Computed values

ZnSbInS₄ (Imma, No. 74) by PET-MAD-S 1.6+D3(BJ) (machine-learned potential) => polycrystalline shear modulus in the Voigt-Reuss-Hill approximation 24.91 GPa, aggregate Young's modulus Y (VRH) 66.91 GPa, Poisson's ratio (Hill) 0.343, isotropic aggregate VP 4.765 km s⁻¹, S-wave velocity of the polycrystalline material 2.329 km s⁻¹, elastic Debye temperature θD 277.0 K
SnPt2S4Se2 (P3m1) by rVV10 => polycrystalline shear modulus in the Voigt-Reuss-Hill approximation 26.82 GPa, aggregate Young's modulus Y (VRH) 67.60 GPa, stiffness matrix element C11 152.9 GPa, stiffness matrix element C12 46.59 GPa, stiffness matrix element C13 26.40 GPa
Ni5GeSi (P4/mmm) by PET-OMat-S (machine-learned potential) => polycrystalline shear modulus in the Voigt-Reuss-Hill approximation 77.63 GPa, aggregate Young's modulus Y (VRH) 204.2 GPa, stiffness matrix element C11 258.9 GPa, stiffness matrix element C12 133.6 GPa, stiffness matrix element C13 155.3 GPa, stiffness matrix element C33 252.8 GPa
potassium cadmium antimonide KCd₄Sb₃ (P4/mmm, No. 123) by DFT (PBEsol) => polycrystalline shear modulus in the Voigt-Reuss-Hill approximation 4.94 GPa, aggregate Young's modulus Y (VRH) 13.92 GPa, stiffness matrix element C11 49.48 GPa, stiffness matrix element C12 14.36 GPa, stiffness matrix element C13 18.50 GPa, stiffness matrix element C33 31.05 GPa
BiAsTe3 (P21/m) by PET-OMAD-S (machine-learned potential) => polycrystalline shear modulus in the Voigt-Reuss-Hill approximation 11.40 GPa, aggregate Young's modulus Y (VRH) 29.95 GPa, Poisson's ratio (Hill) 0.314, isotropic aggregate VP 2.450 km s⁻¹, S-wave velocity of the polycrystalline material 1.277 km s⁻¹, elastic Debye temperature θD 134.4 K
zirconium titanium hafnium nitride ZrTiHfN₃ (Imm2, No. 44) by MACE-MPA-0 (machine-learned potential) => polycrystalline shear modulus in the Voigt-Reuss-Hill approximation 129.3 GPa, aggregate Young's modulus Y (VRH) 332.5 GPa, Poisson's ratio (Hill) 0.285, isotropic aggregate VP 6.984 km s⁻¹, S-wave velocity of the polycrystalline material 3.827 km s⁻¹, elastic Debye temperature θD 566.6 K
CdAg₂SiSe₂S₂ (Pc, No. 7) by PET-OMat-S (machine-learned potential) => polycrystalline shear modulus in the Voigt-Reuss-Hill approximation 15.43 GPa, aggregate Young's modulus Y (VRH) 42.02 GPa, maximum zone-centre phonon frequency ω_max of the modelled cell 478.8 cm-1, Ag₂CdSiS₄–Ag₂CdSiSe₄ mixing energy (Pmn21 endmembers as reference) 1.364 meV per atom, Poisson's ratio (Hill) 0.362, isotropic aggregate VP 3.820 km s⁻¹
indium gallium aluminum antimonide InGa₄AlSb₆ (P3m1, No. 156) by MACE-MPA-0 (machine-learned potential) => polycrystalline shear modulus in the Voigt-Reuss-Hill approximation 23.59 GPa, aggregate Young's modulus Y (VRH) 60.70 GPa, stiffness matrix element C11 85.04 GPa, stiffness matrix element C12 31.14 GPa, stiffness matrix element C13 25.55 GPa, stiffness matrix element C33 92.46 GPa
BaOBr (C2/m, No. 12) by rVV10 => polycrystalline shear modulus in the Voigt-Reuss-Hill approximation 9.14 GPa, aggregate Young's modulus Y (VRH) 24.86 GPa, Poisson's ratio (Hill) 0.360
ZnSnAsSb (R3m) by SevenNet-l3i5 (machine-learned potential) => polycrystalline shear modulus in the Voigt-Reuss-Hill approximation 14.10 GPa, aggregate Young's modulus Y (VRH) 38.39 GPa, stiffness matrix element C11 73.72 GPa, stiffness matrix element C12 37.40 GPa, stiffness matrix element C13 29.49 GPa, stiffness matrix element C33 76.01 GPa
La2PdCuGe2 (P-6m2) by SevenNet-0 (machine-learned potential) => polycrystalline shear modulus in the Voigt-Reuss-Hill approximation 19.21 GPa, aggregate Young's modulus Y (VRH) 53.11 GPa, stiffness matrix element C11 122.7 GPa, stiffness matrix element C12 82.74 GPa, stiffness matrix element C13 58.13 GPa, stiffness matrix element C33 75.29 GPa
Cd2Ge2AsP3 (C2) by PET-MAD-S 1.6 (machine-learned potential) => polycrystalline shear modulus in the Voigt-Reuss-Hill approximation 33.21 GPa, aggregate Young's modulus Y (VRH) 85.65 GPa, maximum zone-centre phonon frequency ω_max of the modelled cell 365.4 cm-1, CdGeP₂–CdGeAs₂ mixing energy (I4̄2d endmembers as reference) 2.084 meV per atom, Poisson's ratio (Hill) 0.290, isotropic aggregate VP 4.820 km s⁻¹
RbLiGeF6 (P312) by DFT (PBEsol) => polycrystalline shear modulus in the Voigt-Reuss-Hill approximation 13.43 GPa, aggregate Young's modulus Y (VRH) 34.73 GPa, stiffness matrix element C11 49.13 GPa, stiffness matrix element C12 20.05 GPa, stiffness matrix element C13 17.17 GPa
silicon diselenide (Cc, No. 9) by PET-OMAD-S (machine-learned potential) => polycrystalline shear modulus in the Voigt-Reuss-Hill approximation 13.59 GPa, aggregate Young's modulus Y (VRH) 33.08 GPa, Poisson's ratio (Hill) 0.217, isotropic aggregate VP 3.128 km s⁻¹, S-wave velocity of the polycrystalline material 1.881 km s⁻¹, elastic Debye temperature θD 207.0 K
strontium tin arsenide SrSn₂As₂ (R3̄m, No. 166) by DFT (PBEsol) => polycrystalline shear modulus in the Voigt-Reuss-Hill approximation 31.36 GPa, aggregate Young's modulus Y (VRH) 77.12 GPa, stiffness matrix element C11 99.14 GPa, stiffness matrix element C12 30.05 GPa, stiffness matrix element C13 29.56 GPa, stiffness matrix element C33 61.63 GPa
Pb4CdS3Se2 (I4mm) by DFT (PBEsol) => polycrystalline shear modulus in the Voigt-Reuss-Hill approximation 26.22 GPa, aggregate Young's modulus Y (VRH) 68.13 GPa, stiffness matrix element C11 93.96 GPa, stiffness matrix element C12 55.64 GPa, stiffness matrix element C13 19.35 GPa, stiffness matrix element C33 132.5 GPa
InAgSe₂O₈ (C2/m, No. 12) by SevenNet-0 (machine-learned potential) => polycrystalline shear modulus in the Voigt-Reuss-Hill approximation 14.76 GPa, aggregate Young's modulus Y (VRH) 37.83 GPa, Poisson's ratio (Hill) 0.281, isotropic aggregate VP 3.304 km s⁻¹, S-wave velocity of the polycrystalline material 1.823 km s⁻¹, elastic Debye temperature θD 240.8 K
Pt-Zn-Ga compound PtZn₂Ga (P6₃/mmc, No. 194) by PET-OMat-S (machine-learned potential) => polycrystalline shear modulus in the Voigt-Reuss-Hill approximation 37.85 GPa, aggregate Young's modulus Y (VRH) 102.2 GPa, stiffness matrix element C11 187.1 GPa, stiffness matrix element C12 114.1 GPa, stiffness matrix element C13 60.98 GPa, stiffness matrix element C33 180.4 GPa
cesium magnesium silver selenide CsMgAgSe₂ (Cmme, No. 67) by PET-OMat-S (machine-learned potential) => polycrystalline shear modulus in the Voigt-Reuss-Hill approximation 7.52 GPa, aggregate Young's modulus Y (VRH) 19.61 GPa, maximum zone-centre phonon frequency ω_max of the modelled cell 321.0 cm-1, Poisson's ratio (Hill) 0.304, isotropic aggregate VP 2.453 km s⁻¹, S-wave velocity of the polycrystalline material 1.301 km s⁻¹
Ti4TaIr3 (I4/mmm) by PET-OMat-S (machine-learned potential) => polycrystalline shear modulus in the Voigt-Reuss-Hill approximation 73.38 GPa, aggregate Young's modulus Y (VRH) 196.0 GPa, stiffness matrix element C11 304.5 GPa, stiffness matrix element C12 139.3 GPa, stiffness matrix element C13 148.2 GPa, stiffness matrix element C33 310.1 GPa
rubidium potassium selenide RbKSe (P4/nmm, No. 129) by PET-OMat-S (machine-learned potential) => polycrystalline shear modulus in the Voigt-Reuss-Hill approximation 6.34 GPa, aggregate Young's modulus Y (VRH) 16.51 GPa, stiffness matrix element C11 24.78 GPa, stiffness matrix element C12 3.88 GPa, stiffness matrix element C13 10.72 GPa, stiffness matrix element C33 27.41 GPa
mercury(II) hexafluorosilicate (R3̄, No. 148) by PET-MAD-S 1.6 (machine-learned potential) => polycrystalline shear modulus in the Voigt-Reuss-Hill approximation 12.43 GPa, aggregate Young's modulus Y (VRH) 32.84 GPa, stiffness matrix element C11 47.48 GPa, stiffness matrix element C12 11.88 GPa, stiffness matrix element C13 26.35 GPa, stiffness matrix element C33 61.70 GPa
zirconium aluminum gallium nitride Zr₆AlGa₂N₃ (C2/m, No. 12) by SevenNet-0 (machine-learned potential) => polycrystalline shear modulus in the Voigt-Reuss-Hill approximation 41.19 GPa, aggregate Young's modulus Y (VRH) 112.1 GPa, maximum zone-centre phonon frequency ω_max of the modelled cell 460.0 cm-1, Zr₂GaN–Zr₂AlN mixing energy (R3̄m endmembers as reference) 2.517 meV per atom, Poisson's ratio (Hill) 0.360, isotropic aggregate VP 5.468 km s⁻¹
Sr-Ca-Hg-Sn compound SrCaHg₂Sn₂ (P3m1, No. 156) by PET-OMAD-S (machine-learned potential) => polycrystalline shear modulus in the Voigt-Reuss-Hill approximation 27.46 GPa, aggregate Young's modulus Y (VRH) 68.51 GPa, stiffness matrix element C11 90.33 GPa, stiffness matrix element C12 43.58 GPa, stiffness matrix element C13 23.95 GPa, stiffness matrix element C33 59.40 GPa